Computed values

VBO₄ (No. 20) | harmonic phonons in HSE06 (as a correction to r2SCAN's) (remark: relaxed again to a volume 8% larger than its try's) | HSE06 hybrid-functional frequency of the top Gamma-point mode excluding the LO shift 1186 1/cm | HSE06 most negative phonon frequency (0 if no imaginary modes) -51 1/cm | HSE06 frequency of the softest zone-centre optic mode (negative when imaginary) -51 1/cm | HSE06 frequency of the lowest cell-doubling zone-boundary mode (imaginary modes shown as negative) -18 1/cm | highest HSE06 phonon frequency 1190 1/cm